Computed values

O_i in a-InGaZnO4, at a site where it rests at charge 0 as a peroxide ion, with O bonded to Ga at 2.05 Å, and O bonded to In at 2.15 Å, In at 2.21 Å, In at 2.65 Å
functional: DFT-r2SCAN
remark: a learned potential made the glass; not checked against measurements, and a related check on crystals missed; one site in one model
transition level above valence band (0/-2): 0.79 eV

(CH2)_Se in free-standing monolayer 2H-WSe2
functional: r2SCAN+rVV10
remark: such values missed their lab check
transition level above valence band (0/-1): 1.95 eV
transition level below conduction band (0/-1): -0.25 eV
transition level relative to the vacuum level (0/-1): -3.40 eV

isolated Sc adatom on an unsupported hBN monolayer
functional: r2SCAN+rVV10 + SOC
remark: such values missed their lab check
transition level above valence band (+2/+1): -1.33 eV
transition level relative to the vacuum level (+2/+1): -7.38 eV
transition level above valence band (+1/0): 2.02 eV
transition level relative to the vacuum level (+1/0): -4.02 eV

sphalerite zinc monoselenide, B-for-Zn substitution
functional: r2SCAN with HSE06 band edges + a hydrogenic model with r2SCAN's band mass
remark: not converged with the cell's size; the host's gap may be too narrow; this method missed its lab check
transition level above valence band (+1/0): 2.40 eV
transition level below conduction band (+1/0): 0.02 eV
observed: ZnSe (F-43m): defect level below the conduction band 25.6 meV, or 0.0256 eV (for B, donor)

interstitial W inside the layer in free-standing monolayer WS2 (2H) under 4% biaxial tension
functional: DFT-HSE06
remark: a charge is only barely stable; such values missed their lab check
transition level above valence band (+1/0): 0.05 eV
transition level below conduction band (+1/0): 1.33 eV
transition level relative to the vacuum level (+1/0): -5.84 eV

beta-Si3N4 (space group P63/m), Ge on N's site, on the N site with 3 Si neighbours at a mean 1.73 Å, net spin 0 μB at charge +1 and 1 μB at charge 0
functional: DD-r2SCAN
remark: one charge is never the lowest (negative U)
transition level above valence band (+1/0): 3.93 eV
transition level below conduction band (+1/0): 3.02 eV

tetragonal germanium oxide, vacancy-Si pair (Va_Ge–Si_Ge), ground-state structure at each charge state q
functional: DFT-r2SCAN
remark: not checked against measurements
transition level above valence band (-2/-3): 0.94 eV
pressure coefficient of the transition level's height above the valence band (-2/-3): 18 meV/GPa
pressure coefficient of the transition level's depth below the conduction band (-2/-3): 33 meV/GPa

substrate-free 1L 2H-MoS2 with one C adatom
functional: r2SCAN+rVV10 + SOC
remark: the same atoms are lower as another defect; such values missed their lab check
transition level above valence band (+2/+1): -0.35 eV
transition level below conduction band (+2/+1): 2.08 eV
transition level relative to the vacuum level (+2/+1): -6.47 eV
transition level above valence band (+1/0): 0.54 eV
transition level below conduction band (+1/0): 1.19 eV
transition level relative to the vacuum level (+1/0): -5.58 eV

InAl7N8 (space group Cm), Nb on In's site, an ordered alloy
functional: G₀W₀@r2SCAN + r2SCAN relaxation energies
remark: less sure for a partly filled d or f shell; the host's gap may be too narrow; not converged with the cell's size; not checked against measurements
transition level above valence band (+2/+1): 3.08 eV

C on S's site in free-standing monolayer MoSSe (Janus 2H)
functional: r2SCAN+rVV10 + SOC
remark: such values missed their lab check
transition level above valence band (+1/0): -0.32 eV
transition level below conduction band (+1/0): 1.92 eV
transition level relative to the vacuum level (+1/0): -6.13 eV
transition level above valence band (0/-1): 1.22 eV
transition level below conduction band (0/-1): 0.38 eV
transition level relative to the vacuum level (0/-1): -4.60 eV

tetragonal perovskite barium titanium oxide, Si-for-Ti substitution
functional: DD-RSH-CAM
remark: the perfect host is probably unstable at 0 K; the carriers may be the host's own; a charge may not be stable
transition level above valence band (+2/0): 1.29 eV
transition level below conduction band (+2/0): 3.06 eV

interstitial O in a non-crystalline In-Ga-Zn mixed oxide (In:Ga:Zn = 5:1:6 by moles of metal), at a site where it rests at charge 0 as a peroxide ion, with O bonded to In at 2.17 Å, Zn at 2.21 Å, In at 2.55 Å, and O bonded to In at 2.13 Å, In at 2.38 Å, In at 2.41 Å
functional: DFT-HSE06
remark: a learned potential made the glass; not checked against measurements, and a related check on crystals missed; one site in one model
transition level above valence band (0/-2): 1.58 eV

monoclinic HfO2 (space group P21/c), W on Hf's site, net spin 2 μB at charge 0 and 3 μB at charge -1
functional: DD-r2SCAN
transition level above valence band (0/-1): 5.29 eV
transition level below conduction band (0/-1): 1.29 eV

ceria (cerium(IV) oxide), Si interstitial defect
functional: DFT-HSE06
remark: r2SCAN misplaces the host's 4f levels; a lower state may be missing; the host's gap may be too narrow; this method missed its lab check
transition level above valence band (+4/+3): 2.90 eV
transition level below conduction band (+4/+3): 0.73 eV

zinc blende gallium monophosphide (space group F-43m, #216), P-on-Ga antisite, ground-state structure at each charge state q
functional: DD-r2SCAN
remark: not checked against measurements
transition level above valence band (+2/+1): 1.06 eV
pressure coefficient of the transition level's height above the valence band (+2/+1): 14 meV/GPa
pressure coefficient of the transition level's depth below the conduction band (+2/+1): -32 meV/GPa

zinc blende gallium monoarsenide, Mg-for-Ga substitution
functional: r2SCAN with HSE06 band edges + a hydrogenic model with r2SCAN's band mass
remark: spin-orbit coupling matters here, and is left out; this method missed its lab check
transition level above valence band (0/-1): 0.03 eV
transition level below conduction band (0/-1): 1.33 eV
observed: GaAs (F-43m): defect level above the valence band 0.03 eV (for Mg, simple acceptor); GaAs (zincblende, F-43m): defect level above the valence band 0.028 eV (for Mg, acceptor, Ga site)